{"formula": "TaBO4 (110) surface", "sg": "No. 141", "case": "outermost layer 2 O, subsurface TaB", "xc": "DFT-r2SCAN", "shift of the outer O atoms toward the vacuum, relative to the slab midplane [Å]": 0.11}
{"formula": "Sr2NF (210) surface", "sg": "No. 227", "case": "outermost layer N (out of Sr2N2F2), subsurface Sr, Sr2NF2 (out of Sr2N2F2) and Sr, from the bulk band edges", "xc": "DFT-HSE06", "CBM depth below vacuum [eV]": 0.92}